fluorite TiO₂ by MACE-MPA-0 (machine-learned potential) -> total energy with respect to the P21/c structure 192.1 meV/atom
FeTaO4 (Cmm2) by LDA+U (remark: not the ground state; doubtful: it includes the strain energy of another functional's geometry) -> total energy with respect to the P21/c structure -13.55 meV/atom
tetragonal HfO₂ by LDA (remark: doubtful: it includes the strain energy of another functional's geometry) -> total energy with respect to the P21/c structure 38.82 meV/atom
ferroelectric orthorhombic ZrO₂ by SevenNet-l3i5 (machine-learned potential) -> total energy with respect to the P21/c structure 23.79 meV/atom
trigonal ZnGeN₂ (No. 156) by PET-OMat-S (machine-learned potential) -> total energy with respect to the P21/c structure 112.7 meV/atom
ZrSe2 (P42/nmc) by PBEsol -> total energy with respect to the P21/c structure 174.2 meV/atom
marcasite-type CoAs₂ by PET-OMat-S (machine-learned potential) -> total energy with respect to the P21/c structure 22.12 meV/atom
monoclinic AsS (No. 15) by r2SCAN+D3(BJ) -> total energy with respect to the P21/c structure 2.88 meV/atom
ZrS2 (Pca21) by PBE (remark: doubtful: it includes the strain energy of another functional's geometry) -> total energy with respect to the P21/c structure 41.80 meV/atom
tetragonal WO₃ (No. 129) by PBE (remark: doubtful: it includes the strain energy of another functional's geometry) -> total energy with respect to the P21/c structure 6.26 meV/atom
NaSb (F-43m) by PBEsol+D3(BJ) (remark: doubtful: it includes the strain energy of another functional's geometry) -> total energy with respect to the P21/c structure 1101 meV/atom
tetragonal β-Bi₂O₃ by PBEsol -> total energy with respect to the P21/c structure 30.24 meV/atom
tetragonal TiVO₄ (No. 119), relaxed from the Imm2 structure by r2SCAN (remark: doubtful: it includes the strain energy of another functional's geometry) -> total energy with respect to the P21/c structure 18.45 meV/atom
Ag2Te (Cmce) by LDA (remark: doubtful: it includes the strain energy of another functional's geometry) -> total energy with respect to the P21/c structure 77.37 meV/atom
trigonal Se (P3221) by PET-OMat-S+D3(BJ) (machine-learned potential) -> total energy with respect to the P21/c structure -62.31 meV/atom